{"compound": "a-HfO₂ (6.7 OH/nm²)", "system": "reaction O-H* + HfCp(OMe)3 → O-Hf(OMe)3* + CpH (HfCp(OMe)3 = (cyclopentadienyl)trimethoxohafnium) at a full inhibitor layer of butanethiol (bound by BuSH + OH* → C4H9S* + H2O; 3.3 per nm²), less one molecule per cell,, cell footprint 1.19 nm², gas pressure set to 10 Pa", "method": "transition-state theory on r2SCAN+rVV10", "remark": "not checked against measurements; one patch of a glass that a learned potential made; with estimated vibrations", "log10 of the prefactor of the reaction from the adsorbed state in s⁻¹ (250 °C)": 10.8, "log10 of the rate constant of the reaction from the adsorbed state in s⁻¹ (250 °C)": -2.8}
{"compound": "bare W(110)", "system": "reaction MoCl5 → MoCl4* + Cl* at a full inhibitor layer of phenol (bound by phenol → C6H5O* + ½ H2; 2.7 per nm²), 1.48 nm² cell", "method": "rev-vdW-DF2//r2SCAN+rVV10", "remark": "not checked against measurements; a higher saddle may lie on the way; the inhibitors move aside, over an unknown barrier", "transition-state energy (relative to the separated reactants) [eV]": -0.41, "activation barrier (from the adsorbed state) [eV]": 1.25, "shift of the transition-state energy by the inhibitor (inhibited less uninhibited surface, each at its best site) [eV]": 5.73}
{"compound": "clean TiN(100) surface", "system": "reaction Ru(tmm)(CO)3 → Ru(tmm)(CO)2* + CO* (Ru(tmm)(CO)3 = tricarbonyl(trimethylenemethane)ruthenium) at a full inhibitor layer of diethyl disulfide (bound by Et2S2 → 2 C2H5S*; 2.8 per nm²), surface cell area 1.78 nm²", "method": "optB88-vdW//r2SCAN+rVV10", "remark": "not checked against measurements", "transition-state energy (relative to the separated reactants) [eV]": 1.77, "shift of the transition-state energy by the inhibitor (inhibited less uninhibited surface, each at its best site) [eV]": 2.34, "reaction energy (from the separated reactants to the adsorbed products) [eV]": 0.62}
{"compound": "a-SiO₂ (4.1 OH/nm²)", "system": "reaction O-[C3H9Si]* + Ni(dmap)2 → O-Ni(dmap)* + [C3H9Si]dmap (Ni(dmap)2 = bis(1-dimethylamino-2-propoxo)nickel) at a full inhibitor layer of (dimethylamino)trimethylsilane (bound by SiMe3(NMe2) + H* → SiC3H9* + C2H7N; 2.8 per nm²), less one molecule per cell,, surface cell area 1.45 nm²", "method": "HSE06-D3(BJ)//r2SCAN+rVV10", "remark": "not checked against measurements; one patch of a glass that a learned potential made; the slab has a lower form", "transition-state energy (relative to the separated reactants) [eV]": 1.97, "activation barrier (from the adsorbed state) [eV]": 2.94, "reaction energy (from the separated reactants to the separated products) [eV]": 1.48}